{"formula": "molybdenite (molybdenum(IV) sulfide)", "sg": "No. 194", "case": "N–N complex (NS–NS), 2H polytype, at the measured lattice, charge 0, D3h symmetry", "xc": "RPBE", "remark": "the structure may be metastable in r2SCAN", "N-N bond distance at the defect site [Å]": 1.542}
{"formula": "bixbyite indium sesquioxide", "case": "N–N complex (NO–NO), charge +3, C2 symmetry", "xc": "RPBE at r2SCAN's lattice", "N-N bond distance at the defect site [Å]": 1.195}
{"formula": "beta-Ga2O3", "sg": "C2/m", "case": "N on O's site next to N on O's site, charge +2, at a 3-fold site of O, Ci symmetry", "xc": "r2SCAN", "N-N bond distance at the defect site [Å]": 1.241, "net spin magnetic moment [μ_B]": 0}
{"formula": "monoclinic ZrO2", "sg": "P21/c", "case": "N on O's site next to N on O's site, charge +2, at a 3-fold site of O, C1 symmetry", "xc": "HSE06 at r2SCAN's lattice", "remark": "the ground state's spin is unsure", "N-N bond distance at the defect site [Å]": 1.252}